Q: What does r2SCAN on r2SCAN+rVV10 geometries give for the adsorbed product of the step O-Hf(C5H5)(NMe2)2* + H2O → O-Hf(C5H5)(NMe2)(OH)* + HNMe2 (earlier: HfCp(NMe2)3 binds at O-H and loses NMe2 as HNMe2) on hydroxylated monoclinic HfO₂(001) surface (7.6 bridging OH/nm²) (adsorbed at a surface density of 0.95 × 10¹⁴ per cm²) (remark: the product may have lower forms)?
A: The vacuum level (VL) shift due to the adsorbate, referenced to the adsorbate-free surface is -0.66 eV.

Q: What does r2SCAN+rVV10 give for hydroxylated monoclinic ZrO2(-111), with 4.5 bridging OH per nm², after adsorbing 3.0 HCl per nm² (1.33 nm² cell) (remark: a rebuilt layer, which a real surface needn't reach)?
A: The Q_Bader (mean) of added Cl bound to 1 Zr is -0.73 e and the ⟨d(Cl–Zr)⟩ for added Cl bonded to 1 Zr is 2.627 angstrom.

Task: estimate the HSE06 on r2SCAN geometries result for an O atom (bonded to 1 In, 2 Ga and 1 Zn; 3.77 Å from the defect) at an O vacancy (charge +2; the missing O was bonded to 4 Zn; nearest metals Zn at 1.9 Å, Zn at 2.0 Å, Zn at 2.2 Å, Zn at 2.5 Å and Zn at 3.4 Å) in amorphous In-Ga-Zn oxide (In:Ga:Zn = 1:1:4) (remark: such values missed their lab check; a learned potential made the glass; includes a lasting rearrangement of the glass).
Answer: nuclear quadrupole coupling constant C_Q of ¹⁷O 4.23 MHz

Q: What does r2SCAN meta-GGA give for silver at the Σ17 (530) symmetric grain boundary with tilt axis [001] in body-centred cubic molybdenum (with 1.15 solute atoms per square nanometre) (remark: this method missed its lab check)?
A: The segregation energy at the most stable site, relative to the most stable site in bulk Mo (negative = bound) is -0.89 eV.

Q: What does PW6B95-D3(BJ)//ωB97X-D3(BJ) give for the vapor-phase conversion of SiH₂ClCH₃ and Al(CH₃)₃ into SiH₂(CH₃)₂ and Al(CH₃)₂Cl by exchange of ligands (remark: not checked against measurements)?
A: The enthalpy change from reactants to products at 298 K is -73.8 kJ/mol.

Task: estimate the RPBE//rev-vdW-DF2 result for the reaction Al(Me-amd)Cl* → AlCl* + Me-amd* on Al/Ru-terminated RuAl(110) (Me-amd: N,N'-dimethylacetamidinate) (remark: this method puts whole depositions too far uphill).
Answer: reaction energy with each species adsorbed separately -0.01 eV

Q: What does r2SCAN meta-GGA give for InN (P63mc) with O on 1.39% of the N sites (4.5×10²⁰ cm⁻³) (periodic array of neutral dopants, at the undoped r2SCAN lattice, no spin-orbit coupling) (remark: not checked against measurements)?
A: The doped-to-undoped band velocity ratio at the Fermi surface, corrected for supercell band folding is 0.99, the Fermi-surface spectral weight of the unfolded band is 98 %, the projection of the band onto O atoms at the Fermi surface is 0.7 % and the replaced-atom character of the undoped band at the Fermi surface is 0.8 %.

Task: estimate the PBEsol on r2SCAN+rVV10 geometries result for a shorted capacitor of polar (Pca21) Hf0.5Zr0.5O2 (001) on Ti-ended TiN(111) and under Nb-ended NbN(111) (8 cation planes thick, ordered alloy, rock-salt TiN and rock-salt NbN strained to fit the film, abrupt single-domain model, polarization counted from cubic fluorite, at the bottom electrode) (remark: the same calculation in r2SCAN+rVV10 missed its lab check; an electrode reconstructed; a band edge may be pinned at the Fermi level; electrons in the film probably pin an interface's barrier; includes any change in the interface's bonding).
Answer: change in the interfacial barrier EC − EF on ferroelectric switching (P away from minus toward the electrode) 0.39 eV